First-principles data

According to HSE06+BSE, ZnSb₂O₆ (zinc antimonate) [C2/m, #12] (at p = 15 GPa) has a refractive index at 589 nm including excitonic effects of 2.089.

At the PBEsol level, Sn₄CSi₃ [Amm2, #38] (biaxially strained by +1% in the (001) plane) shows a N(E) within ~0.2 eV of EF of 0.120 states/eV per atom, an E_strained − E_unstrained of 1.480 meV/atom and an average of the two in-plane principal stresses (tension taken as positive) of 0.981 GPa.

At the vdW-DF3-opt2 level, ScBaSiF [P4/nmm, #129] shows a volume per atom of 24.6 A^3/atom.

According to r2SCAN, TaNiGa [P-62m] (on the lattice of ZrNiGa) has a mean nearest-neighbour (NN) spacing of 2.581 Å and a ⟨d⟩ from the Ta site to its 11 NNs of 2.831 Å.